Simulation summary

CCSD(T)//ωB97X-D3(BJ) run on the gas-phase dissociative ionization e⁻ + Si(OH)3(OMe) → Si(OH)2(OMe)⁺ + OH + 2 e⁻ (remark: not checked against measurements) finished: thermodynamic threshold (T = 0 K) = 12.38 eV